[DFT-PBEsol] Cs₂PtI₃F₃ (Fmm2, #42): volume = 32.5 Å³/atom